DFT results

Within r2SCAN+rVV10, a free-standing (0001) film of 6 cation layers cut from α (corundum, R-3c) Ga2O3 (indexed on a 5.0 × 5.0 × 13.4 Å cell, with 1 H2O taken up on each face per 22 Å² cell) (remark: not checked against measurements; sensitive to the arrangement of H; the k-mesh can miss a band edge) is found to have an electron affinity from the bulk CBM, averaged over both surfaces of 4.50 eV.
a free-standing (111) film of 5 cation layers cut from monoclinic (P21/c) HfO2 (with 4 H2O taken up on each face per 49 Å² cell) was studied in r2SCAN+rVV10 (remark: not checked against measurements; sensitive to the arrangement of H; the k-mesh can miss a band edge), where its electron affinity from the bulk CBM, averaged over both surfaces equals 1.75 eV.
Within r2SCAN+rVV10, a free-standing (100) film of 6 cation layers cut from body-centred tetragonal (P42/mnm) GaN (hkl for a 5.5 × 5.5 × 3.2 Å cell, 2×1 in-plane cell, +2 HF per face per 35 Å²) (remark: not checked against measurements; sensitive to the arrangement of H; the k-mesh can miss a band edge) is found to have an electron affinity from the bulk CBM, averaged over both surfaces of 5.81 eV.
Within one-shot HSE06 on r2SCAN+rVV10 orbitals and geometries, a freestanding (110)-oriented film of rocksalt MgO (Fm-3m, 10 cation layers thick) (2×2 surface supercell (50 Å²), each surface carrying 2 additional O as peroxo species) (remark: not checked against measurements; the k-mesh can miss a band edge) is found to have an electron affinity from the bulk CBM, averaged over both surfaces of 0.20 eV.
a free-standing (-111) film of 5 cation layers cut from monoclinic (P21/c) Hf0.5Zr0.5O2 (Hf and Zr in alternate planes, bare) was studied in r2SCAN+rVV10 (remark: not checked against measurements; the k-mesh can miss a band edge), where its electron affinity from the bulk CBM, averaged over both surfaces equals 2.95 eV.
a free-standing (112) film of 7 cation layers cut from tetragonal (P42/nmc) ZrO2 (indexed on a 3.6 × 3.6 × 5.2 Å cell, bare) was studied in HSE06 on r2SCAN+rVV10 geometries (remark: not checked against measurements; the k-mesh can miss a band edge), where its electron affinity from the bulk CBM, averaged over both surfaces equals 2.17 eV.
Within HSE06 on r2SCAN+rVV10 geometries, free-standing TiO2 in the rutile structure (P42/mnm, (101) slab, thickness = 6 cation layers) (εxx = εyy = +2%, clean slab) (remark: not checked against measurements; the k-mesh can miss a band edge) is found to have an electron affinity from the bulk CBM, averaged over both surfaces of 4.11 eV.
free-standing SnO2 in the rutile structure (P42/mnm, (100) slab, thickness = 5 cation layers) (no adsorbates) was studied in HSE06 on r2SCAN+rVV10 geometries (remark: not checked against measurements; the k-mesh can miss a band edge), where its electron affinity from the bulk CBM, averaged over both surfaces equals 6.40 eV.